Computed values

amorphous Ge40Te38.4Se21.6; HSE06 (remark: a learned potential made the glass); theoretical gap without tail states 1.42 eV
amorphous S-As-Si (9 at.% As and 6 at.% Si, balance S); HSE06 (remark: a learned potential made the glass); theoretical gap without tail states 3.18 eV
amorphous Ge18Si11As6Te53.3Se11.7; HSE06 (remark: a learned potential made the glass); theoretical gap without tail states 1.50 eV
amorphous As-Se-Te-Si (21.5 at.% Se, 19 at.% Te and 11.5 at.% Si, balance As); r2SCAN+D3 (remark: a learned potential made the glass); theoretical gap without tail states 1.39 eV